Relaxed structures from a DFT study of B on Si's site next to Ti on Hf's site in HfSiO4 (I41/amd)

They can include metastable forms, forms that only their symmetry keeps from distorting, and reference structures, such as a clean host or a free molecule. Many lattices were held, and may come from another functional. Learned potentials proposed many of the starting structures, and made any amorphous part.

A supercell with the defect (1 B, 29 Hf, 120 O, 29 Si and 1 Ti atoms, net moment 1 μB), relaxed in HSE06:
180
Lattice="9.8718 3.2906 8.9562 3.2906 -9.8718 -8.9562 -3.2906 9.8718 -8.9562" pbc="T T T"
O -0.002 0.428 -16.754
Si -0.002 1.645 -15.675
O 1.254 -1.647 -15.267
O 1.214 1.639 -14.598
Hf 3.289 1.617 -14.184
O 3.259 -0.439 -13.815
O 0 3.723 -13.102
Si 3.301 -1.644 -12.73
Hf 0.004 1.648 -12.688
O 2.071 -4.933 -12.271
O 2.082 1.644 -12.279
O 4.51 1.613 -12.284
O 2.095 -1.644 -11.621
O 4.518 -1.644 -11.648
Si 3.29 -4.927 -11.196
Si 3.298 1.642 -11.199
Hf 0.006 4.944 -11.194
O 0.003 0.435 -10.778
O 6.583 0.425 -10.808
O 0.004 2.866 -10.783
O 6.581 2.851 -10.788
O 3.288 -6.144 -10.116
O 3.283 -3.719 -10.11
O 3.289 0.434 -10.113
O 3.299 2.86 -10.119
Hf 3.289 -8.221 -9.704
Hf 3.298 -1.642 -9.718
Si 6.581 1.635 -9.714
Si 0.002 1.654 -9.7
Hf 3.289 4.942 -9.703
O 1.214 -1.646 -9.293
O 5.364 -1.649 -9.302
O 5.361 4.936 -9.281
O -1.212 4.962 -9.283
O 1.215 4.97 -9.29
O 5.362 -4.944 -8.624
O 5.372 1.634 -8.626
O 7.795 1.63 -8.628
O 1.214 1.667 -8.616
O -1.207 8.231 -8.594
Hf 3.268 -4.931 -8.208
Si 6.577 -1.656 -8.217
Hf 3.295 1.652 -8.21
Si 6.579 4.937 -8.203
Si 0.003 5.001 -8.208
O 3.283 -7.014 -7.802
O 3.288 -2.855 -7.798
O 3.291 -0.424 -7.8
O 3.286 3.74 -7.799
O 3.263 6.174 -7.768
O 6.574 -2.871 -7.132
O 6.581 -0.442 -7.13
O 6.592 3.717 -7.128
O 0.009 3.79 -7.118
O 6.568 6.148 -7.115
O 0 6.247 -7.147
Ti -0.114 8.229 -6.773
Hf 6.573 -4.957 -6.725
Si 3.292 -1.639 -6.72
Hf 6.591 1.636 -6.718
Hf 0.003 1.672 -6.718
Si 3.29 4.948 -6.708
O 2.054 -4.932 -6.301
O 4.49 -4.943 -6.313
O 8.691 1.64 -6.31
O 2.083 1.666 -6.307
O 4.512 1.656 -6.309
O 1.858 8.224 -6.311
O 4.397 8.227 -6.172
O 8.656 -1.653 -5.628
O 2.08 -1.637 -5.636
O 4.504 -1.64 -5.635
O 4.511 4.923 -5.638
O 8.66 4.937 -5.633
O 2.08 4.968 -5.623
Si 3.277 -4.934 -5.227
Hf 6.578 -1.656 -5.223
Si 9.902 1.641 -5.221
Si 3.298 1.666 -5.224
Hf 6.585 4.931 -5.22
Hf -0.006 4.968 -5.222
B 3.69 8.226 -4.967
O -0.035 7.02 -4.854
O 6.58 -6.163 -4.819
O 6.577 -3.735 -4.82
O 0.003 0.448 -4.818
O 6.592 0.428 -4.816
O -0.001 2.875 -4.816
O 6.598 2.853 -4.816
O 6.581 7.015 -4.801
O 3.428 7.091 -4.192
O 3.426 9.36 -4.194
O 3.291 -3.719 -4.145
O 9.869 -3.735 -4.137
O 3.295 0.449 -4.144
O 9.89 0.427 -4.14
O 3.297 2.883 -4.146
O 9.891 2.857 -4.145
Hf 3.302 4.981 -3.753
Si 6.582 -4.948 -3.737
Hf 9.864 -1.654 -3.72
Hf 3.29 -1.637 -3.733
Si 6.593 1.64 -3.731
Si -0.001 1.66 -3.735
Si 6.599 8.228 -3.717
O 7.787 -1.651 -3.315
O 1.213 -1.637 -3.326
O 5.364 -1.647 -3.311
O 5.374 4.932 -3.32
O 7.8 4.932 -3.316
O 1.213 4.971 -3.324
O 5.371 -4.94 -2.652
O 7.794 -4.943 -2.652
O 5.376 1.645 -2.652
O 1.212 1.66 -2.652
O 7.805 1.641 -2.648
O 5.4 8.229 -2.621
O 7.814 8.224 -2.645
Hf 3.301 8.224 -2.277
Hf 9.869 -4.947 -2.237
Si 6.577 -1.648 -2.224
Hf 9.886 1.643 -2.234
Hf 3.292 1.656 -2.245
Si 6.585 4.931 -2.235
O 3.272 -2.85 -1.829
O 9.842 -2.86 -1.808
O 3.27 -0.427 -1.831
O 9.843 -0.436 -1.809
O 3.288 3.725 -1.835
O 3.288 6.15 -1.847
O 6.584 3.717 -1.153
O 6.586 6.143 -1.152
O 6.595 10.31 -1.154
O 6.581 -2.861 -1.142
O 6.583 -0.434 -1.143
Si 3.283 4.936 -0.755
Si 3.287 -1.638 -0.745
Si 9.837 -1.648 -0.719
Hf 6.582 1.636 -0.746
Hf 6.581 8.224 -0.739
O 11.081 -4.935 -0.333
O 2.075 1.625 -0.334
O 4.504 1.619 -0.339
O 8.656 1.645 -0.323
O 4.504 8.222 -0.335
O 4.497 -1.641 0.322
O 4.496 4.929 0.332
O 8.662 4.952 0.343
O 8.629 -1.645 0.391
O 11.058 -1.645 0.351
Si 3.291 1.587 0.742
Hf 6.578 4.93 0.75
Hf 6.576 11.515 0.741
Hf 6.544 -1.646 0.803
Si 9.875 1.652 0.753
O 6.555 0.409 1.186
O 6.576 2.843 1.16
O 6.577 7.009 1.162
O 6.58 9.44 1.164
O 3.289 0.341 1.805
O 9.864 0.44 1.841
O 3.297 2.798 1.832
O 9.884 2.874 1.827
Si 6.581 1.634 2.247
Si 6.578 8.223 2.244
Hf 9.821 -1.642 2.277
O 5.365 4.92 2.65
O 7.793 4.938 2.651
O 5.371 1.613 3.33
O 7.802 1.659 3.318
O 7.793 8.229 3.322
Hf 9.877 1.659 3.733
Si 6.579 4.921 3.736
O 9.872 -0.43 4.155
O 6.581 3.702 4.812
Hf 6.594 1.599 5.201
O 8.662 1.648 5.635
O 8.657 4.941 6.305
Si 9.875 1.649 6.716
O 9.876 2.861 7.8
